Calculated properties

Task: estimate the HSE06 ΔSCF on r²SCAN+rVV10 geometries result for a C atom (bonded to 3 H and C; one of 6 alike) of intact adsorbed SiH2(NHtBu)2 on bare monoclinic HfO2(-111) (coverage 0.76 per nm²) (remark: not checked against measurements; at best metastable, as a reacted form is lower).
Answer: core-level C 1s binding-energy shift (relative to C bonded to 3 H and C in gaseous SiH2(NHtBu)2) -0.19 eV

Q: What does HSE06 ΔSCF on r²SCAN+rVV10 geometries give for a C atom (in C11H20O2; bonded to 3 H and C; one of 6 alike) of reacted 2,2,6,6-tetramethyl-3,5-heptanedione (enol) (turned into C12H23O2 (with CH3 from the slab, on Si)) on amorphous SiO<sub>2</sub> (OSiMe3: 2.1 nm⁻², OH: 2.1 nm⁻²) (coverage 0.69 × 10¹⁴ cm⁻²) (remark: not checked against measurements; one small patch, and a learned potential made the glass; the surface is metastable, as it has a lower form; other products may be lower)?
A: The core-level C 1s binding-energy shift (relative to C bonded to 3 H and C in gaseous Hthd, a mean over 6 such atoms) is -0.99 eV.

Task: estimate the PBEsol ΔSCF on r²SCAN+rVV10 geometries result for a C atom (bonded to 3 H and N; one of 2 alike) of intact adsorbed SiMe3(NMe2) on amorphous Ta2O5 with 4.7 OH per nm² (coverage 0.79 per nm²) (remark: not checked against measurements; one small patch, and a learned potential made the glass; the surface is metastable, as it has a lower form; at best metastable, as a reacted form is lower).
Answer: C 1s core-level shift relative to C bonded to 3 H and one N in gas-phase SiMe3(NMe2) -1.43 eV

Q: What does HSE06 ΔSCF on r²SCAN+rVV10 geometries give for a C atom (bonded to 3 H and N; one of 4 alike) of intact adsorbed SiMe2(NMe2)2 on adsorbate-free (100) surface of Si<sub>0.5</sub>Ge<sub>0.5</sub> with p(2×2)-ordered tilted dimers (coverage 0.82 × 10¹⁴ cm⁻²) (remark: not checked against measurements; one random arrangement of the alloy; at best metastable, as a reacted form is lower)?
A: The change in C 1s binding energy from that of C bonded to one N and 3 H in bis(dimethylamino)dimethylsilane vapour is 0.78 eV.

Q: What does RPBE ΔSCF on r²SCAN+rVV10 geometries give for a C atom (in C2H6N; bonded to 3 H and N; one of 4 alike) of the adsorbed product of the step Ti(NMe2)3* → Ti(NMe2)2* + NMe2* (earlier: Ti(NMe2)4 dissociates at its bond to NMe2) on bare Cu(111) surface (coverage 1.14 × 10¹⁴ cm⁻²) (remark: not checked against measurements; the product may have lower forms)?
A: The core-level C 1s binding-energy shift (relative to C bonded to 3 H and N in gaseous Ti(NMe2)4, a mean over 8 such atoms, after adding the adsorbate-free surface's work function) is -0.98 eV.

Task: estimate the HSE06 ΔSCF on r²SCAN+rVV10 geometries result for a C atom (in C3H10NSi; bonded to 3 H and Si; one of 3 alike) of reacted SiMe3(NHSiMe3) (split into C3H9Si (on O) and C3H10NSi (on Zr)) on clean m-ZrO<sub>2</sub>(-111) (coverage 0.75 × 10¹⁴ cm⁻²) (remark: not checked against measurements; other products may be lower).
Answer: core-level C 1s binding-energy shift (relative to C bonded to 3 H and Si in gaseous SiMe3(NHSiMe3)) -0.45 eV

Q: What does PBEsol ΔSCF on r²SCAN+rVV10 geometries give for a C atom (bonded to F, and to N and 2 Ti of the surface) of intact adsorbed CF on clean TiN(100) (coverage 0.86 × 10¹⁴ cm⁻²) (remark: not checked against measurements; at best metastable, as a reacted form is lower)?
A: The XPS chemical shift of C 1s vs. C bonded to 4 H in CH<sub>4</sub>(g) (adsorbate-free surface work function added) is -2.81 eV.

Q: What does PBEsol ΔSCF on r²SCAN+rVV10 geometries give for a C atom (in C2H5; bonded to 3 H and C) of the adsorbed product of the step ZnEt2 → ZnEt* + Et* on TiO<sub>2</sub>(110) (rutile, clean surface) (coverage 0.87 × 10¹⁴ cm⁻²) (remark: not checked against measurements; the product may have lower forms)?
A: The carbon 1s binding-energy shift relative to gas-phase Zn(C2H5)2 C bonded to 3 H and C is -0.56 eV.

Q: What does HSE06 ΔSCF on r²SCAN+rVV10 geometries give for a C atom (in C2H6Ga; bonded to 3 H and Ga; one of 2 alike) of the adsorbed product of the step Ge-H* + GaMe3 → Ge-GaMe2* + CH4 on Ge(100)-(2×1), with one H on each dimer atom (coverage 0.78 per nm²) (remark: not checked against measurements; the product may have lower forms)?
A: The C 1s core-level shift relative to C bonded to 3 H and Ga in gas-phase GaMe3 is -1.17 eV.

Task: estimate the RPBE ΔSCF on r²SCAN+rVV10 geometries result for a C atom (in C8H23N4Ti; bonded to 3 H and N; one of 6 alike) of reacted Ti(NMe2)4 (split into C8H23N4Ti (on W) and H (on W)) on bare W(110) surface (coverage 0.88 × 10¹⁴ cm⁻²) (remark: not checked against measurements; other products may be lower; the hole is probably overscreened in this small cell; a charge-transfer final state, so the main line may lie higher).
Answer: core-level C 1s binding-energy shift (relative to C bonded to 3 H and N in gaseous Ti(NMe2)4, a mean over 8 such atoms, after adding the adsorbate-free surface's work function) 0.31 eV

Task: estimate the HSE06 ΔSCF result for a C atom (bonded to 3 Si at 1.79 to 1.80 Å; 2.1 Å from the defect's centre; 3.6 Å into the 4H-SiC from the interface) at a Si vacancy (charge -2; spin moment 2 μB; 5.3 Å into the 4H-SiC from the interface) in a stack of SiO<sub>2</sub> on (11-20)-oriented SiC (4H polytype) (remark: atoms' shifts narrowly missed their lab check; one small model of the interface; the mean of any spin-split line).
Answer: defect-induced shift in the C 1s binding energy of the same atom -2.71 eV

Q: What does PBEsol ΔSCF on r²SCAN+rVV10 geometries give for a C atom (in C6H6N; bonded to H and 2 C; one of 5 alike) of the adsorbed product of the step OH* + aniline → NHPh* + H2O on hydroxylated bixbyite In<sub>2</sub>O<sub>3</sub>(111) substrate with 3.4 × 10¹⁴ bridging OH groups/cm² (coverage 0.56 × 10¹⁴ cm⁻²) (remark: not checked against measurements; the product may have lower forms)?
A: The core-level C 1s binding-energy shift (relative to C bonded to H and 2 C in gaseous aniline, C-C 1.39 to 1.40 Å) is -1.37 eV.

Q: What does HSE06 ΔSCF on r²SCAN+rVV10 geometries give for a C atom (in C2H6Al; bonded to 3 H and Al; one of 2 alike) of the adsorbed product of the step AlMe3 → AlMe2* + Me* on clean MgO(100) (coverage 0.71 × 10¹⁴ cm⁻²) (remark: not checked against measurements; the product may have lower forms)?
A: The ΔBE(C 1s) vs. C bonded to 3 H and Al in AlMe3(g) is -1.89 eV.

Task: estimate the HSE06 ΔSCF on r²SCAN+rVV10 geometries result for a C atom (bonded to 3 H and C; C-C 1.54 Å) of intact adsorbed Ta(NtBu)(NEt2)3 on bare (0001) surface of α-Al<sub>2</sub>O<sub>3</sub> (coverage 0.73 × 10¹⁴ cm⁻²) (remark: not checked against measurements; partly dissociated, with a bond stretched by over 18%).
Answer: core-level C 1s binding-energy shift (relative to C bonded to 3 H and C in gaseous Ta(NtBu)(NEt2)3, 1.53 Å from its heavy neighbour) 0.77 eV

Q: What does r²SCAN ΔSCF on r²SCAN+rVV10 geometries give for a C atom (in CH3; bonded to 3 H, and to Al of the surface) of the adsorbed product of the step AlMe2(OiPr) → AlMe(OiPr)* + Me* on bare Al(111) (coverage 0.91 per nm²) (remark: not checked against measurements; the product may have lower forms)?
A: The ΔBE (C 1s, adsorbate-free surface WF added) vs. C bonded to 3 H and Al in the gas-phase DMAI monomer, AlMe2(OiPr) is -2.35 eV, the initial-state part of the C 1s shift (relative to C bonded to 3 H and Al in gaseous AlMe2(OiPr), after adding the adsorbate-free surface's work function) is 0.25 eV and the final-state (screening) part of the C 1s shift (relative to C bonded to 3 H and Al in gaseous AlMe2(OiPr), after adding the adsorbate-free surface's work function) is -2.60 eV.

Q: What does HSE06 ΔSCF on r²SCAN+rVV10 geometries give for a C atom (in C2H5Zn; bonded to 3 H and C) of reacted ZnEt2 (split into C2H5Zn (on Ga and O) and C2H5 (on Ga)) on β-Ga<sub>2</sub>O<sub>3</sub> (010) surface without adsorbates (coverage 0.73 × 10¹⁴ cm⁻²) (remark: not checked against measurements; the surface is metastable, as it has a lower form; other products may be lower)?
A: The carbon 1s binding-energy shift relative to gas-phase Zn(C2H5)2 C bonded to 3 H and C is 0.23 eV.

Task: estimate the RPBE ΔSCF on r²SCAN+rVV10 geometries result for a C atom (bonded to 3 H and N; one of 8 alike) of intact adsorbed Ti(NMe2)4 on bare C54-phase TiSi<sub>2</sub>(001) (coverage 0.64 × 10¹⁴ cm⁻²) (remark: not checked against measurements; the thin slab distorts; the surface is metastable, as it has a lower form; partly dissociated, with a bond stretched by over 18%).
Answer: core-level C 1s binding-energy shift (relative to C bonded to 3 H and N in gaseous Ti(NMe2)4, a mean over 8 such atoms, after adding the adsorbate-free surface's work function) -1.65 eV

Task: estimate the PBEsol ΔSCF on r²SCAN+rVV10 geometries result for a C atom (in C2H5Zn; bonded to 2 H, C and Zn) of reacted ZnEt2 (split into C2H5Zn (on F) and C2H5 (on Al)) on AlN(0001), with three F for every four top Al atoms (coverage 1.00 per nm²) (remark: not checked against measurements; the slab has an unscreened polarization field; other products may be lower).
Answer: C 1s XPS binding-energy shift relative to C bonded to 2 H, C and Zn in gas-phase DEZn -0.45 eV

Task: estimate the HSE06 ΔSCF on r²SCAN+rVV10 geometries result for a C atom (in CH3; bonded to 3 H, and to Si of the surface; one of 2 alike) of reacted AlMe2(OiPr) (split into Al (on N), 2 × CH3 (on Si) and C3H7O (on Si)) on bare β-Si3N4(0001) (coverage 0.67 per nm²) (remark: not checked against measurements; the surface is metastable, as it has a lower form; other products may be lower).
Answer: C 1s binding energy shift relative to C bonded to 3 H and Al in gas-phase AlMe2(OiPr) -0.11 eV

Q: What does RPBE ΔSCF on r²SCAN+rVV10 geometries give for a C atom (bonded to H, 2 C and Ru; C-C 1.42 Å, C-Ru 2.20 Å; one of 6 alike) of intact adsorbed (benzene)(1,3-cyclohexadiene)ruthenium on bare Co(0001) (coverage 1.19 per nm²) (remark: not checked against measurements; partly dissociated, with a bond stretched by over 18%; a charge-transfer final state, so the main line may lie higher)?
A: The core-level C 1s binding-energy shift (relative to C bonded to H, 2 C and Ru in gaseous Ru(C6H6)(chd), a mean over 6 such atoms, after adding the adsorbate-free surface's work function) is -0.44 eV.

Task: estimate the RPBE ΔSCF on r²SCAN+rVV10 geometries result for a C atom (in C3H7O; bonded to 3 H and C; one of 2 alike) of reacted iPrOH (split into C3H7O (on Ta) and H (on Ta)) on bare θ-TaN(0001), ending in Ta (coverage 1.12 × 10¹⁴ cm⁻²) (remark: not checked against measurements; the surface is metastable, as it has a lower form; other products may be lower).
Answer: core-level C 1s binding-energy shift (relative to C bonded to 3 H and C in gaseous iPrOH, a mean over 2 such atoms, after adding the adsorbate-free surface's work function) -0.83 eV

Task: estimate the PBEsol ΔSCF on r²SCAN+rVV10 geometries result for a C atom (bonded to 3 H and C) of intact adsorbed Pt(MeCp)Me3 on bare Ru(0001) surface (coverage 0.99 × 10¹⁴ cm⁻²) (remark: not checked against measurements; partly dissociated, with a bond stretched by over 18%; at best metastable, as a reacted form is lower).
Answer: core-level C 1s binding-energy shift (relative to C bonded to 3 H and C in gaseous Pt(MeCp)Me3, after adding the adsorbate-free surface's work function) -1.05 eV

Task: estimate the r²SCAN ΔSCF on r²SCAN+rVV10 geometries result for a C atom (in C14H17Ru; bonded to H, 2 C and Ru; one of 8 alike) of the adsorbed product of the step Ru(EtCp)2 → C14H17Ru* + H* (Ru(EtCp)2 dissociates at a C-H bond of an ethyl's CH3) on Ir(111), with a quarter layer of O in fcc hollows (2×2) (coverage 0.98 per nm²) (remark: not checked against measurements; the product may have lower forms; the hole is probably overscreened in this small cell; a charge-transfer final state, so the main line may lie higher).
Answer: core-level C 1s binding-energy shift (relative to C bonded to H, 2 C and Ru in gaseous Ru(EtCp)2, the lower in binding energy of 2 such, after adding the adsorbate-free surface's work function) 0.01 eV, initial-state part of the C 1s shift (relative to C bonded to H, 2 C and Ru in gaseous Ru(EtCp)2, the lower in binding energy of 2 such, after adding the adsorbate-free surface's work function) 1.29 eV and final-state (screening) part of the C 1s shift (relative to C bonded to H, 2 C and Ru in gaseous Ru(EtCp)2, the lower in binding energy of 2 such, after adding the adsorbate-free surface's work function) -1.28 eV

Task: estimate the HSE06 ΔSCF on r²SCAN+rVV10 geometries result for a C atom (in C5HF6O2; bonded to O and 2 C; one of 2 alike) of reacted hexafluoroacetylacetone (enol) (split into C5HF6O2 (on Cu) and H (on O)) on bare Cu2O(111) (coverage 0.81 per nm²) (remark: not checked against measurements; another termination may be more stable; the surface is metastable, as it has a lower form; includes a rearrangement of the slab; other products may be lower; less sure, as electrons probably drifted into a level that the hole pulls down).
Answer: core-level C 1s binding-energy shift (relative to C bonded to O and 2 C in gaseous Hhfac, a mean over 2 such atoms) -2.53 eV